Simulation summary

DFT (r2SCAN) gives ordered Zr0.875Ti0.125N (P4/mmm, No. 123) a lattice constant a of 6.433 Å and a lattice constant c of 4.554 Å.

SCAN+rVV10 predicts that ordered Mg0.25Cd0.75S0.5Te0.5 (Cm, No. 8) (remark: doubtful) has a hole mass (harmonic mean over directions) of 0.304 m_e.

MACE-MPA-0 (machine-learned potential) predicts that a neutral Cl interstitial in Sn2F3Cl (P213) (24-atom cell, from the pure elements) has a defect formation energy of -0.33 eV.

r2SCAN+D3(BJ) predicts that V_O[0] in Ba2LuBiO6 (barium lutetium bismuth oxide) (Fm-3m, No. 225) (pure-element reservoirs, 30-atom supercell) has a defect formation energy of 2.83 eV.

DFT (r2SCAN) gives Zr3Sn (Cmcm) a density of states within about 0.2 eV of the Fermi level of 0.806 states/eV per atom.

DFT-LDA predicts that a (010)-oriented surface of SrPt2SnAs (strontium platinum tin arsenide) (P21/m, No. 11) (slab thickness = 8.9 Å) (remark: doubtful: it includes the strain energy of another functional's geometry) has a surface energy of 1.00 J/m².

DFT (PBEsol) predicts that the (001) KNO2 surface (P21/c, No. 14) (slab thickness = 10.1 Å) has an electron affinity of 2.70 eV.

HISS gives CaSn2O3 (calcium tin oxide) (Pnma, No. 62) a calculated smallest direct gap of 2.550 eV.

EAM (force field) gives the (11-20) surface of Ti (R-3m) (4.3 Å film) a surface energy of 1.53 J/m². As measured, Ti (phase not stated) has a mean surface energy of 1.7 J/m² (high temperature, printed temperature unit doubtful).

DFT (r2SCAN) gives the (110) L21 NdCu2In surface (slab thickness = 4.7 Å) a surface energy of 0.76 J/m².

MVS gives ordered W0.75Mo0.25C (Imm2, No. 44) a density of states within about 0.2 eV of the Fermi level of 0.133 states/eV per atom.

hybrid DFT (HSE06) gives a (010) film of Ba2Ag2Sn (about 13 Å thick (on the ordered crystal's own axes), with Zn for the outermost Ag) (remark: doubtful: this k-mesh is coarse for a metal) a work function of 2.63 eV.